Computed values

With PBE, we obtain for tetragonal ZrCr2H2 in #82 a density of 6.36 g cm⁻³, an E_hull (compound itself excluded from the hull) of 233 meV atom⁻¹, an atomisation energy per atom of 3.91 eV/atom and a DOS at EF of 0.64 per eV per atom.

Calculations on orthorhombic SrCrO2 in #63 with r2SCAN+U yield a density of 4.85 g cm⁻³.

Calculations on tetragonal La2Co3O2Se4 in #115 with r2SCAN yield a density of 5.85 g cm⁻³, an E_hull (compound itself excluded from the hull) of 5 meV atom⁻¹ and an atomisation energy per atom of 5.14 eV/atom.

With r2SCAN, we obtain for tetragonal ThMnCuGe2 in #119 a density of 9.02 g cm⁻³, an E_hull (compound itself excluded from the hull) of 33 meV atom⁻¹, an atomisation energy per atom of 4.69 eV/atom and a DOS at EF of 0.36 per eV per atom.

Calculations on RhSn2 in I4/mcm with PBE yield a density of 9.30 g cm⁻³, an E_hull (compound itself excluded from the hull) of 16 meV atom⁻¹, an atomisation energy per atom of 4.40 eV/atom and a DOS at EF of 0.42 per eV per atom. When RhSn2 (CoGe2 type) is measured, the density is 9.39 g/cm³ (low-temperature form).

Calculations on rhombohedral LaLuO3 in #148 with r2SCAN yield a density of 7.76 g cm⁻³ and an atomisation energy per atom of 7.07 eV/atom.

With r2SCAN, we obtain for trigonal BaAs2O6 in #162 a density of 5.22 g cm⁻³, an E_hull (compound itself excluded from the hull) of -48 meV atom⁻¹ and an atomisation energy per atom of 4.67 eV/atom.

Calculations on tetragonal BaCu2Ge2 in #139 (NSP calculation) with r2SCAN yield a density of 6.78 g cm⁻³, an atomisation energy per atom of 3.86 eV/atom and a DOS at EF of 0.37 per eV per atom.

With PBE, we obtain for α-PdBi2 in C2/m a density of 11.09 g cm⁻³, an E_hull (compound itself excluded from the hull) of -32 meV atom⁻¹, an atomisation energy per atom of 3.16 eV/atom and a DOS at EF of 0.39 per eV per atom. When it is measured, the density is 11.65 g/cm³ (α, X-ray density).

With r2SCAN, we obtain for orthorhombic NaO2 in #71 a density of 2.38 g cm⁻³, an E_hull (compound itself excluded from the hull) of 8 meV atom⁻¹ and an atomisation energy per atom of 3.10 eV/atom. Measurements on NaO2 (cubic, Fm-3m) find a density of 2.2 g/cm³ (298 K).

Calculations on hexagonal GdPt6Si3 in #176 with r2SCAN yield a density of 14.29 g cm⁻³, an E_hull (compound itself excluded from the hull) of 57 meV atom⁻¹, an atomisation energy per atom of 6.11 eV/atom and a DOS at EF of 0.52 per eV per atom.

With PBE, we obtain for hexagonal Li13Mg2Si3 in #191 a density of 1.30 g cm⁻³, an E_hull (compound itself excluded from the hull) of 26 meV atom⁻¹, an atomisation energy per atom of 2.28 eV/atom and a DOS at EF of 0.22 per eV per atom.

With r2SCAN+rVV10, we obtain for tetragonal K2AgVS4 in #121 a density of 3.29 g cm⁻³ and an atomisation energy per atom of 3.84 eV/atom.

Calculations on monoclinic Rb2HfO3 in #12 with r2SCAN yield a density of 6.55 g cm⁻³, an E_hull (compound itself excluded from the hull) of 105 meV atom⁻¹ and an atomisation energy per atom of 5.32 eV/atom.

With r2SCAN+U, we obtain for orthorhombic Fe2Mo3O12 in #44 a density of 3.76 g cm⁻³.

Calculations on trigonal BaY3H6 in #164 with r2SCAN yield a density of 4.44 g cm⁻³ and an atomisation energy per atom of 3.49 eV/atom.

Calculations on MnVO3 in R-3 with r2SCAN yield a density of 4.92 g cm⁻³ and an E_hull (compound itself excluded from the hull) of 0 meV atom⁻¹.

Calculations on hexagonal KTiCl3 in #194 with r2SCAN+rVV10 yield a density of 2.61 g cm⁻³, an E_hull (compound itself excluded from the hull) of 4 meV atom⁻¹ and an atomisation energy per atom of 4.00 eV/atom.

Calculations on NaCl-type ScS with r2SCAN yield a density of 3.62 g cm⁻³, an E_hull (compound itself excluded from the hull) of 16 meV atom⁻¹, an atomisation energy per atom of 5.60 eV/atom and a DOS at EF of 0.51 per eV per atom. As measured, ScS (Fm-3m) has a density of 3.66 g/cm³ (NaCl type, 298 K).

Calculations on Li4As2O7 in C2/m with PBE yield a density of 2.75 g cm⁻³ and an atomisation energy per atom of 4.40 eV/atom.

With r2SCAN+rVV10, we obtain for monoclinic TaSI3 in #13 a density of 5.80 g cm⁻³, an E_hull (compound itself excluded from the hull) of 74 meV atom⁻¹ and an atomisation energy per atom of 3.76 eV/atom.

With r2SCAN, we obtain for trigonal Li2TiP2 in #164 a density of 2.66 g cm⁻³, an E_hull (compound itself excluded from the hull) of 69 meV atom⁻¹, an atomisation energy per atom of 3.82 eV/atom and a DOS at EF of 0.148 per eV per atom.

With r2SCAN+rVV10, we obtain for monoclinic Li2Pt(OH)6 in #5 a density of 4.67 g cm⁻³ and an atomisation energy per atom of 3.95 eV/atom.

With r2SCAN+U, we obtain for Li6CuFe2O10 in C2/m a density of 3.78 g cm⁻³ and an E_hull (compound itself excluded from the hull) of 85 meV atom⁻¹.